Simulation summary

Task: estimate the ωB97X-D3(BJ) result for gaseous SnF(NH2)3⁺ (doublet, cation of: triamidofluorotin).
Answer: energy of zero-point vibrations 2.097 eV

Q: What does DFT (PBEsol) give for Nb at the Σ11 (332)[1-10] symmetric tilt grain boundary in bcc Mo (one solute atom per 0.93 nm²) (remark: only its sign in r2SCAN was checked against measurements)?
A: The Rice-Wang change in cleavage work per impurity atom (negative when embrittling), impurity at its minimum-energy site on either cleaved surface is -0.02 eV.

Task: estimate the r2SCAN+rVV10 result for adsorbed HCOOH on the NH-terminated TiN(111) surface, with NH groups occupying all of the next N positions (molecular adsorbate, areal density 1.08 nm⁻²) (remark: an idealized termination).
Answer: shortest hydrogen bond donated by the adsorbate's O-H group, H···N distance 1.84 Å, largest change in O-H bond length on adsorption 0.035 Å, largest change in C-O bond length on adsorption -0.019 Å and largest change in C-H bond length on adsorption 0.002 Å

Task: estimate the DD-PBE0 on HSE06 geometries result for the V<sub>N</sub>-Ge<sub>Si</sub> associate in beta-N<sub>4</sub>Si<sub>3</sub> (charge 0, spin 1/2, on the N site with 3 Si at a mean 1.73 Å, about Cs symmetry, nucleus: Ge with 3 N at 1.90 to 1.95 Å, part of the defect, 2.71 Å from the atom with the most spin) (remark: the isotropic part lacks core polarization).
Answer: a<sub>iso</sub>(⁷³Ge) 82.6 MHz and anisotropic ⁷³Ge hyperfine coupling constant b (A∥ = a + 2b) -5.56 MHz

Task: estimate the RPBE//rev-vdW-DF2 result for Mo(HCl)(NH<sub>2</sub>)Cl* on the Mo/N-terminated β-Mo<sub>2</sub>N(001) surface (remark: the same calculation in rev-vdW-DF2 missed its lab check; some starts fell apart, so it may be short-lived).
Answer: E<sub>f</sub> (vs. Mo(s), HCl(g), NH<sub>3</sub>(g), H<sub>2</sub>(g)) -1.21 eV

Q: What does PBEsol ΔSCF on r2SCAN+rVV10 geometries give for a C atom (bonded to H, 2 C and Co; one of 4 alike) of intact adsorbed CoCp(CO)2 on clean Si(100)-p(2×2) surface with asymmetric dimers (coverage = 0.85/nm2) (remark: not checked against measurements; partly dissociated, with a bond stretched by over 18%; less sure, as electrons probably drifted into a level that the hole pulls down)?
A: The core-level C 1s binding-energy shift (relative to C bonded to H, 2 C and Co in gaseous CoCp(CO)2) is -1.25 eV.

Q: What does detailed balance with unit sticking on RPBE//rev-vdW-DF2 give for CH3CH(CH3)NH2 adsorbed on Al-terminated θ-CuAl2(001) (remark: the same calculation in rev-vdW-DF2 missed its lab check on binding energies)?
A: The log10 k<sub>des</sub>(200 °C) in s⁻¹ is 12.2, the log10 k<sub>des</sub>(300 °C) in s⁻¹ is 12.9 and the log10 k<sub>des</sub>(400 °C) in s⁻¹ is 13.5.

Task: estimate the LAK on r2SCAN geometries result for an H that isn't a hydroxyl's at an O vacancy holding one H (charge 0; with one electron trapped on metals) in amorphous InGaZnO_x (In/Ga/Zn molar ratio 1/1/2) (remark: not checked against measurements; a learned potential made the glass; such forms are almost never the stable ones; most sites may ionize in a larger cell).
Answer: ¹H isotropic hyperfine coupling a<sub>iso</sub> averaged over 12 sites 27 MHz, lowest isotropic hyperfine constant of ¹H across 12 sites 4 MHz, maximum isotropic hfc constant for ¹H (12 sites) 107 MHz and 1σ(A<sub>iso</sub>) for ¹H over 12 sites 30 MHz

Task: estimate the r2SCAN with semicore states result for an O atom (bonded to 1 In and 2 Ga at 1.85 to 2.23 Å) in amorphous In-Ga oxide (In:Ga = 1:1) (defect-free, quenched sample 3) (remark: such values missed their lab check; a learned potential made the glass).
Answer: NQCC C_Q for ¹⁷O 6.17 MHz

Task: estimate the LAK result for substitutional N_O in the a-ZrO<sub>2</sub>-based stack between TiN(001) electrodes, O excess 5.2 nm⁻² (2.0 Å from the terminating plane of the electrode at interface 1, local bonding 1 Ti + 2 Zr, density per area 8.6×10¹³ cm⁻²) (remark: one site in one model).
Answer: ΔN<sub>Bader</sub> of the electrode due to the defect (positive for electrons gained) -0.23 and Q<sub>Bader</sub>(N) -1.49 e

Q: What does LAK on r2SCAN geometries give for an H atom (of a hydroxyl; nearest O at 0.980 and 2.10 Å; its O has Zn at 1.98 Å (which has 4 O), In at 2.20 Å (6 O), In at 2.46 Å (6 O)) at interstitial H (charge +1; as a hydroxyl; nearest metals Zn at 2.4 Å, In at 2.7 Å, In at 2.9 Å, Zn at 2.9 Å and In at 2.9 Å) in InGaZnO<sub>4</sub> in the amorphous phase (remark: such values missed their lab check, which had only other elements; a learned potential made the glass; includes a lasting rearrangement of the glass)?
A: The electric quadrupole coupling constant C_Q of the ²H nucleus is 0.252 MHz and the quadrupolar asymmetry is 0.01.

Q: What does ωB97M-V/SMD//B3LYP-D4 with no outer waters give for the neutral complex [SbF<sub>3</sub>(H<sub>2</sub>O)<sub>2</sub>] in water (roughly square pyramidal, singlet)?
A: The Sb–F Wiberg bond index (min) is 0.52, the maximum Sb–F Wiberg bond index is 0.55, the smallest WBI between Sb and a coordinated water molecule is 0.16 and the max Wiberg BO for Sb–aqua bonds is 0.17.

Q: What does HSE06 on r2SCAN geometries give for a Zn atom (bonded to 4 O; 3.45 Å from the defect) at interstitial H (charge -1; as H on metal; nearest metals Zn at 1.7 Å, In at 1.7 Å, Zn at 2.5 Å, In at 3.1 Å and In at 3.3 Å) in amorphous InGaZnO_x (In/Ga/Zn molar ratio 5/1/3) (remark: such values missed their lab check; a learned potential made the glass; usually not the lowest form at this charge; the sign means little, as η is near 1)?
A: The ⁶⁷Zn quadrupole coupling constant (C_Q) is -10.7 MHz.

Task: estimate the CCSD(T)//ωB97X-D3(BJ) result for the removal of one chlorine atom from an isolated BCl(OH) molecule to leave B(OH) (remark: not checked against measurements).
Answer: ΔE<sub>diss</sub>(0 K) 3.00 eV

Q: What does HSE06-D3(BJ)//r2SCAN+rVV10 give for the reaction Pd* + 2 Cl* + NH3(g) → Pd vacancy + PdCl2(NH3)(g) at a top Pd atom (originally bonded to 4 Cl) on α-PdCl<sub>2</sub>(110) slab (surface area of 1.55 nm² per cell) (remark: not checked against measurements)?
A: The ΔE<sub>rxn</sub> per atom removed (overall reaction) is 3.84 eV.

Task: estimate the transition-state theory on rev-vdW-DF2//r2SCAN+rVV10 result for the reaction Hf(MeCp)2Me(OMe) → Hf(MeCp)2(OMe)* + Me* (Hf(MeCp)2Me(OMe) = methoxo(methyl)bis(methylcyclopentadienyl)hafnium) on clean copper (111) surface (at a gas pressure of 10 Pa, in a 1.48 nm² simulation cell) (remark: this method missed its lab check on sticking probabilities; from a constrained structure, not a true saddle; the product can fall back, so it assumes a further step that takes 1 s; with estimated vibrations).
Answer: log10 of the net turnover frequency in s⁻¹ at 150 °C, neglecting competing reactions -7.8, log10 of the net turnover frequency in s⁻¹ at 250 °C, neglecting competing reactions -9.3, log10 of the net turnover frequency in s⁻¹ at 350 °C, neglecting competing reactions -10.2 and log10 of the net turnover frequency in s⁻¹ at 450 °C, neglecting competing reactions -10.9

Task: estimate the LC-ωPBE result for a C3≡Si• dangling bond near the SiO<sub>2</sub>/4H-SiC polar-face interfaces, model 3 (0.6 Å into the 4H-SiC from interface 1, the Si face, (0001), of 4H-SiC against SiO2, total charge 0, reaction: Si• + H2 → Si-H + H) (remark: one path at one site in one model; the released atom ends up bonded, not free; the same calculation in HSE06 missed its lab check).
Answer: activation energy for the reverse reaction, E<sub>a</sub>,r 2.74 eV

Task: estimate the RPBE at r2SCAN's lattice result for the N<sub>O</sub>-In<sub>Hf</sub> associate in m-HfO<sub>2</sub> (charge +3, at a 3-fold site of O, C1 symmetry, local vibrational mode: the highest of 2) (remark: its lab check passed, but had no case like this).
Answer: harmonic frequency ω 1086 cm-1

Task: estimate the ωB97M-V//ωB97X-D3(BJ) result for gaseous RuH2F2 (name: difluorodihydridoruthenium).
Answer: weight of Ru-centered 4d orbitals in the vertical-ionization hole orbital 97 % and RMS radius of the orbital vacated by vertical ionization 1.0 Å

Task: estimate the r2SCAN+rVV10 result for Rh on Mo's site in 2H-MoS2 (space group P63/mmc) (remark: this charge state isn't settled).
Answer: net atomic charge of Rh from Bader analysis, defect charge state +1 0.43 e and net atomic charge of Rh from Bader analysis, defect charge state 0 0.38 e

Q: What does r2SCAN-D4//PBE0-D3(BJ) give for the gas-phase reaction AsH2(NCO) → AsH + HNCO (remark: not checked against measurements; the products need a change of spin)?
A: The single-step enthalpy barrier at 298 K is 200.4 kJ mol⁻¹.

Task: estimate the RPBE//r2SCAN+rVV10 result for the etch step *RuO2 + *O → RuO3(g) (the Ru is an adatom, and takes O from the terrace) on Ru(0001) with its terrace covered by 1.0 O per nm² (surface area of 1.01 nm² per cell) (remark: not checked against measurements; its electronic state is in doubt).
Answer: reaction energy with the separated products as the final state 3.76 eV, ΔE<sub>rxn</sub> (to adsorbed products) 1.04 eV and energy change to the adsorbed product in its lowest-energy binding mode found 0.30 eV

Task: estimate the DFT (PBEsol) result for polar Pca2₁ HfO<sub>2</sub> containing Al on 18.8% of cation sites together with compensating O-site vacancies on 4.69% of O sites (zero external stress, single Hf<sub>26</sub>Al<sub>6</sub>O<sub>61</sub> SQS cell, concerted ferroelectric switching by O migration across the cation layers via Pbcm) (remark: not checked against measurements; the polar phase is strongly distorted).
Answer: switching barrier E<sub>b</sub> 152.2 meV per formula unit, relative energy of the reversed state (initial state = 0, dopants not redistributed) -13.5 meV per formula unit and P<sub>s</sub> along c (ΔP/2) 84.0 μC/cm²

Task: estimate the ωB97M-V//ωB97X-D3(BJ) result for the dissociation of gaseous SO(OH)⁻ into SO and OH⁻ (remark: not checked against measurements).
Answer: fragmentation energy at 0 K 2.23 eV